Simulation summary

Q: What does RPBE//rev-vdW-DF2 give for *MoO2Cl2 → *MoO2Cl + *Cl on Mo(321) predosed with aluminum to 5.4 atoms nm⁻² (1.11 nm² of surface per periodic cell)?
A: The energy of the transition state relative to the gas-phase reactant is -2.66 eV.